Calculated properties

| Formula | Space group | Case | Method | Remark | ¹⁹F isotropic hyperfine interaction A_iso [MHz] | Axial component b of the fluorine-19 hyperfine interaction (A∥ = a_iso + 2b) [MHz] |
|---|---|---|---|---|---|---|
| HfSiO4 | I41/amd | F on O's site next to a vacancy of Hf, charge 0, spin 1/2, about C1 symmetry, nucleus: F with 1 Si at 1.62 Å and 1 Hf at 2.46 Å, part of the defect, 3.14 Å from the atom with the most spin | r2SCAN on HSE06 geometries | this charge is never the stable one; in a test radical the isotropic part was over 25% off the all-electron value | -1.83 | 2.71 |
| rutile SnO₂ | - | F_O–Zn_Sn center, charge 0, spin 1/2, about Cs symmetry, nucleus: F with 2 Sn at 2.11 to 2.12 Å, part of the defect, 3.33 Å from the atom with the most spin | PBEsol on HSE06 geometries | in a test radical the isotropic part was over 25% off the all-electron value | -3.02 | 0.12 |
| anatase (TiO₂) | - | F_O–Y_Ti center, charge +1, spin 1/2, about C2v symmetry, nucleus: F with 2 Ti at 2.16 to 2.18 Å and 1 Y at 2.22 Å, part of the defect, 4.55 Å from the atom with the most spin | PBEsol on HSE06 geometries | a lower, rearranged state exists; in a test radical the isotropic part was over 25% off the all-electron value | -3.89 | -0.16 |
| 4H-SiC | - | Mg_Si–Fᵢ center, 4H polytype, charge 0, spin 1/2, on the quasi-cubic site of Si, about Cs symmetry, nucleus: F with 1 C at 1.44 Å and 1 Mg at 1.79 Å, part of the defect, 2.38 Å from the atom with the most spin | PBEsol on HSE06 geometries | in a test radical the isotropic part was over 25% off the all-electron value | 127 | 26.5 |